DFT results

| Crystal | System | Method | Remark | Dissociation energy D_0 [eV] |
|---|---|---|---|---|
| gas-phase unimolecular decomposition of the WF₅(NiPr₂) cation to the WF₅ cation and neutral NiPr₂ | - | ωB97M-V//ωB97X-D3(BJ) | not checked against measurements; the ion is at best metastable | 3.21 |
| gas-phase dissociation S(OH)(OtBu)⁻ (rearranged) → S(OtBu) + OH⁻ | - | ωB97M-V//ωB97X-D3(BJ) | not checked against measurements | 2.64 |
| gas-phase dissociation PCl2(hmds)⁻ → PCl(hmds)⁻ + Cl | hmds: bis(trimethylsilyl)amido | ωB97M-V//ωB97X-D3(BJ) | not checked against measurements | 3.13 |
| gas-phase dissociation Sn(MeCp)2⁺ (rearranged) → Sn(MeCp) + MeCp⁺ | - | ωB97M-V//ωB97X-D3(BJ) | not checked against measurements; a ground state's spin is unsure | 3.75 |